DFT results

At the DD-PBE0 level, InSH in Pm, monoclinic shows a calculated minimum direct band gap of 3.021 eV.

According to r²SCANh, Pb2Cd6Se7S in Cm, monoclinic (lattice parameters set to Pb2Sn6Se7S values) has a calculated minimum direct band gap of 1.464 eV.

According to r²SCAN0, KAlSiO4 in I-4 (-1% biaxial strain in the (001) plane) has a calculated minimum direct band gap of 7.505 eV and a median optical excitation energy of 16.22 eV.

According to DD-r²SCANH+SOC, BeZnSeTe in Pmm2, orthorhombic (under biaxial strain of -2% in the (010) plane) has a calculated minimum direct band gap of 2.328 eV.

At the GW (G0W0 from HSE06) level, C3HClO3 in P21/c, monoclinic shows a calculated minimum direct band gap of 8.220 eV.

According to HSE06+D3(BJ), C3H9ISn in P21/m, monoclinic (at 1.5 GPa) has a calculated minimum direct band gap of 4.851 eV.

At the HSEsol level, SrTiO3 in I4/m shows a calculated minimum direct band gap of 4.443 eV. In experiments on SrTiO3 (cubic perovskite, Pm-3m), the smallest direct gap is 3.75 eV.

At the HISS level, Sn3HfSSe7 in Cm, monoclinic (+1% axial strain along [010] at fixed cross-section) shows a calculated minimum direct band gap of 1.195 eV.

According to r2SCAN, Li3SbO4 in I4/mmm, tetragonal has a calculated minimum direct band gap of 3.029 eV.

At the HSE06+D3 level, Al3TeSe2 in C2/m, monoclinic shows a calculated minimum direct band gap of 2.608 eV.

At the HSE06+D3 level, C16H10ZnN4O2 in P-1, triclinic (uniaxially strained by +1.2% along [100]) shows a calculated minimum direct band gap of 3.542 eV, a strain energy of -0.054 meV/atom and an applied uniaxial stress (σ > 0 for tension) of 0.025 GPa.

At the HISS level, C10H8BrNO2S in P-1, triclinic shows a calculated minimum direct band gap of 5.101 eV.

At the PBEsol level, ScLaSe3 in P21/m shows a calculated minimum direct band gap of 0.678 eV.

At the GLLB-SC level, LiIn5S4Se4 in P-42m, tetragonal (uniaxially strained by +2% along [110]) shows a calculated minimum direct band gap of 2.304 eV.

According to LDA, chalcopyrite AgGaS2 (under biaxial strain of +1.6% in the (100) plane) has a calculated minimum direct band gap of 0.828 eV. As measured, unstrained AgGaS2 (chalcopyrite, I-42d) has a band gap of 2.55 eV.

According to HSE06, orthorhombic perovskite CaTiO3 has a calculated minimum direct band gap of 3.892 eV. When it is measured, the smallest direct gap is 3.5 eV (orthorhombic perovskite, Gamma-Gamma, approximate).

At the r²SCANh level, KZnAs in P63/mmc, hexagonal (lattice parameters set to RbZnAs values) shows a calculated minimum direct band gap of 0.944 eV.

At the HSE06 level, SnZrO3 in Amm2, orthorhombic (under biaxial strain of +0.5% in the (010) plane) shows a calculated minimum direct band gap of 3.437 eV, a hole effective mass (harmonic mean over directions) of 0.559 m_e, a strain energy of 0.297 meV/atom and a mean in-plane stress σ∥ (positive = tensile) of 0.927 GPa.

According to GLLB-SC, B7As3Sb4 in R3, rhombohedral (under biaxial strain of -2.4% in the (0001) plane) has a calculated minimum direct band gap of 2.102 eV.

According to HSE06, CsMg3ZnPAs2 in Pmm2, orthorhombic ((010) biaxial strain, ε∥ = -1.5%, ε⊥ = 0) has a calculated minimum direct band gap of 1.618 eV, a hole effective mass (harmonic mean over directions) of 0.414 m_e and a median optical excitation energy of 4.789 eV.

At the PBEsol level, Ru2As2TeSe in P-1, triclinic (at 6 GPa) shows a calculated minimum direct band gap of 0.968 eV.

At the HSE06 level, Sr3TiSiO7 in I4mm, tetragonal shows a calculated minimum direct band gap of 3.683 eV.

According to WC, Al4PAs3 in Amm2 has a calculated minimum direct band gap of 1.290 eV.

According to GW (G0W0 from HSE06), BaSnCl4 in P4/mmm, tetragonal has a calculated minimum direct band gap of 5.556 eV.

At the HSE06 level, FeC6Ge2N6 in P-3 (at 1 GPa) (remark: doubtful: the cells may differ in a second way, such as a distortion that only some of them made, so their differences needn't come from the stated change) shows a calculated minimum direct band gap of 5.255 eV.

At the HSE06 level, Pb2ZnO2Cl2 in C2/m, monoclinic (under biaxial strain of -1.5% in the (001) plane) shows a calculated minimum direct band gap of 3.734 eV.

According to HSE06, CaInAlSe4 in I-4, tetragonal (under biaxial strain of +2% in the (100) plane) has a calculated minimum direct band gap of 3.268 eV, a hole effective mass (harmonic mean over directions) of 1.247 m_e, a strain energy of 2.553 meV/atom and a mean in-plane stress σ∥ (positive = tensile) of 0.696 GPa.

At the PBEsol level, TlAsP2Te6 in P21 shows a calculated minimum direct band gap of 0.510 eV.

According to r2SCAN, a two-dimensional structure of InTe (lattice parameters set to InSe values) has a calculated minimum direct band gap of 2.325 eV.

At the WC level, Ca2Si3O8 in C2/m, monoclinic (lattice parameters set to Ca2Ge3O8 values) shows a calculated minimum direct band gap of 4.027 eV.

At the GLLB-SC level, As2S3 in P-1, triclinic shows a calculated minimum direct band gap of 3.413 eV. Experiment gives As2S3 (phase not stated) a smallest direct gap of 2.8 eV (single crystal, absorption).

According to r²SCAN+D3(BJ), O1-NiO2 (under +3.38% shear between [11-20] and [1-100]) has a calculated minimum direct band gap of 1.333 eV.